DFT results

HSE06 (partly with r²SCAN force constants) + T-matrix and Boltzmann transport gives a Nb substitutional (Nb$_{Si}$) in diamond cubic Si in Fd$\bar{3}$m (1×10²⁰ cm⁻³ defects in the +1 charge state, Nb displaced from the lattice site on relaxation, without phonon–carrier scattering) (remark: the same calculation in r2SCAN missed its lab check on dopants that give free carriers; from a small supercell, whose images affect the defect strongly) a lattice thermal conductivity at 300 K (with only the defect's mass change) of 93.4 W/(m K) and a lattice thermal conductivity at 300 K (with only the defect's force-constant change) of 87.4 W/(m K).
optB88-vdW//rev-vdW-DF2 predicts that the reaction Ni(dmap)2(g) + 2 SiH3N(CH3)2(g) → NiSi2(s) + CH3N(CH3)CH2C(CH3)O(g) + CH3CHCH2(g) + 3 CH3NCH2(g) + 4 H2(g) + H2O(g) (dmap: 1-dimethylamino-2-propoxide) (remark: this method missed its lab check, putting depositions too far uphill) has an electronic reaction energy of 3.46 eV, a reaction free energy with each gas at 1 bar (200 °C) of -2.43 eV, a reaction free energy with each gas at 1 bar (300 °C) of -3.49 eV and a reaction free energy with each gas at 1 bar (400 °C) of -4.57 eV.
r²SCAN-D4//PBE0-D3(BJ) predicts that the gas-phase reaction Co(MeCp)(chd) → Co(chd) + MeCp (chd: 1,3-cyclohexadiene) (remark: not checked against measurements; a ground state's spin is unsure) has a bond dissociation enthalpy at 298 K of 435.2 kJ/mol.
harmonic transition-state theory on RPBE//rev-vdW-DF2 predicts that the reaction HCHO* → CH2* + O* on Si-terminated ZrSi2(021) (axes c < a < b) has a log10 of the forward rate constant in s⁻¹ (200 °C) of 4.4, a log10 of the forward rate constant in s⁻¹ (300 °C) of 5.9, a log10 of the forward rate constant in s⁻¹ (400 °C) of 7.0, a log10 of the backward rate constant in s⁻¹ (300 °C, per site at unit coverages) of -6.0 and a log10 of the reaction probability per collision from the gas (300 °C) of -1.0.
B3LYP-D4/C-PCM with no outer waters gives the [CeO(H$_{2}$O)$_{6}$]²⁺ complex in water (pent. bipyramidal, mult. = 1) a highest harmonic wavenumber of 3834 cm-1.
HSE06 ΔSCF on r²SCAN+rVV10 geometries gives a Si atom (in Cl3Si; bonded to 3 Cl, and to O of the surface) of the adsorbed product of the step O-H* + SiCl4 → O-SiCl3* + HCl on hydroxylated monoclinic ZrO2(-111), with 4.5 bridging OH per nm² (coverage 0.75 per nm²) (remark: its lab check passed, but had no case like this; the product may have lower forms) a core-level Si 2p3/2 binding energy (from the vacuum level of the adsorbate-free surface, calibrated to one measured line) of 108.10 eV.
r²SCAN+rVV10 gives Ti-site co-substituted α-PbO$_{2}$-type TiO$_{2}$ (2 Sc + 2 Ta, 8-f.u. cell) (lowest-energy configuration found, zero stress) (remark: this method missed its lab check; these methods wrongly put other TiO2 phases below rutile; the α-PbO2-type cell's phonons weren't tested) an energy relative to the rutile phase of -69.4 meV per formula unit.
harmonic transition-state theory on RPBE//rev-vdW-DF2 gives the step in which adsorbed (CH$_{3}$)$_{3}$CN and adsorbed O react to give adsorbed CH$_{3}$C(CH$_{2}$)(CH$_{3}$)N and adsorbed OH on W(110) a log10 of the forward rate constant in s⁻¹ (200 °C, per site at unit coverages) of -5.7, a log10 of the forward rate constant in s⁻¹ (300 °C, per site at unit coverages) of -2.6, a log10 of the forward rate constant in s⁻¹ (400 °C, per site at unit coverages) of -0.4 and a log10 of the backward rate constant in s⁻¹ (300 °C, per site at unit coverages) of 8.0.
DFT (PBEsol) predicts that off-center C on the Al site in Al$_{3}$Zr in I4/mmm (Al on 4e sites, Al3Zr prototype (D0_23)) (remark: not checked against measurements) has a formation energy relative to that of C's most stable site (extreme Al-rich limit, where a native defect costs no energy) of 2.14 eV, a formation energy relative to that of C's most stable site (extreme Zr-rich limit, where a native defect costs no energy) of 1.27 eV and a formation energy relative to that of C's most stable site (chemical potentials midway between their two extremes) of 1.71 eV.
HSE06 + Boltzmann transport with a constant relaxation time gives SrAlSi in P-6m2 (r2SCAN structure) (remark: the same calculation in r2SCAN missed its lab check on Hall coefficients for a constant mean free path; the mean Hall coefficient's sign depends on the scattering that is assumed) an ordinary weak-field Hall coefficient at 295 K (negative if electron-like) (field along a) of 1.00 ×10⁻¹⁰ m³/C, an ordinary weak-field Hall coefficient at 295 K (negative if electron-like) (field along c) of -0.061 ×10⁻¹⁰ m³/C and an ordinary weak-field Hall coefficient at 295 K (negative if electron-like) (averaged over directions) of 0.648 ×10⁻¹⁰ m³/C.
DD-r²SCAN + one-dimensional multiphonon theory with HSE06 coupling gives a Ga atom occupying an Al lattice site (Ga$_{Al}$) in α-Al$_{2}$O$_{3}$ (total spin moment of 0 μB in the 0 charge state and 1 μB in the -1 charge state) (remark: one charge is never the lowest (negative U); from an extrapolated curve; such values missed their lab check badly, and real capture can be far faster) a direct multiphonon capture cross-section at 300 K (electron capture at charge 0) of 7.9e-15 cm².
transition-state theory on CCSD(T)//PBE0-D3(BJ) gives the gas-phase reaction Ba(OiPr)2 → Ba(OH)(OiPr) + propene (remark: not checked against measurements) a log10 of the high-pressure rate constant in s⁻¹ (200 °C) of -14.9, a log10 of the high-pressure rate constant in s⁻¹ (300 °C) of -9.9 and a log10 of the high-pressure rate constant in s⁻¹ (400 °C) of -6.4.
LAK on r²SCAN geometries gives an O atom (bonded to 2 Ga and 1 Zn; 3.97 Å from the defect) at interstitial H (charge -1; as H on metal; nearest metals In at 1.9 Å, In at 2.1 Å, In at 2.8 Å, In at 2.8 Å and Zn at 2.9 Å) in reduced-density amorphous InGaZnO$_{4}$ (ρ = 4.75 g cm⁻³) (remark: such values missed their lab check; a learned potential made the glass; the structure isn't a minimum in HSE06; usually not the lowest form at this charge) a quadrupole coupling C_Q of ¹⁷O of 5.03 MHz.
r²SCAN+rVV10 gives Al-doped tetragonal (P42/nmc) ZrO$_{2}$ with Al on 6.25% of cation sites and compensating vacancies on 1.56% of O sites (Zr$_{30}$Al$_{2}$O$_{63}$ SQS supercell, one configuration, matched to the polar phase's (111) plane at +3% biaxial strain, own lowest-energy orientation) (remark: the tetragonal cell is distorted, and is tetragonal only on average) an effective coordination number of Al of 4.4, a mean bond length of Al of 1.854 Å, an effective coordination number of Zr of 6.3, a mean bond length of Zr of 2.137 Å, an effective coordination number of O of 3.1 and a mean bond length of O of 2.113 Å.
RPBE//rev-vdW-DF2 gives the HCOOH* fragmentation step giving HCO* + OH* on an Ru(10$\bar{1}$1) slab (remark: not checked against measurements) a reaction energy (each species adsorbed separately) of -1.01 eV.
r²SCAN + T-matrix and Boltzmann transport gives a F atom occupying an O lattice site (F$_{O}$) in α-Ga$_{2}$O$_{3}$ in R$\bar{3}$c (charge state +1, free-carrier scattering neglected, defect concentration 1 × 10²⁰ cm⁻³) (remark: this method missed its lab check on dopants that give free carriers; the defect's scattering is probably a little low) a mean phonon-defect scattering rate from the force-constant change alone (1.5 THz) of 0.29 ns⁻¹, a mean phonon-defect scattering rate from the force-constant change alone (2 THz) of 1.0 ns⁻¹, a mean phonon-defect scattering rate from the force-constant change alone (3 THz) of 5.9 ns⁻¹, a mean phonon-defect scattering rate from the force-constant change alone (4 THz) of 22 ns⁻¹, a mean phonon-defect scattering rate from the force-constant change alone (6 THz) of 22 ns⁻¹ and a mean phonon-defect scattering rate from the force-constant change alone (8 THz) of 48 ns⁻¹.